DFT results

bare monoclinic HfO2(-111), surface Hf atom (bonded to H and 6 O; 1.3 Å below the adsorbate-free surface's top heavy atom) beside reacted SiH3(NiPr2) (split into C6H16NSi (on O) and H (on Hf)), coverage 0.76 per nm² | HSE06 ΔSCF on r2SCAN+rVV10 geometries (remark: its lab check passed, but had no case like this; other products may be lower; less sure for a transition metal in a compound) | ΔBE(Hf 4f7/2) vs. the substrate peak: -0.28 eV
hydroxylated α-cristobalite SiO₂(101) (single silanols, 4.9 OH/nm²), Hf atom (in a molecule with no bond to the surface; bonded to 3 N and 5 C) of intact adsorbed HfCp(NMe2)3, adsorbed at a surface density of 0.61 × 10¹⁴ per cm² | PBEsol ΔSCF on r2SCAN+rVV10 geometries (remark: not checked against measurements; less sure for a transition metal in a compound) | ΔBE(Hf 4f7/2) relative to Hf bonded to 3 N and 5 C in HfCp(NMe2)3(g): 0.75 eV